Computed values

Formula & Symmetry & Functional & Cell volume per atom [Å³ per atom] \\
\hline
BaAgCuBr$_{5}$ & C2/c & r2SCAN+U+rVV10 & 29.9 \\
C$_{32}$H$_{20}$B$_{2}$F$_{20}$P$_{2}$ & P-1 & r2SCAN+rVV10 & 10.2 \\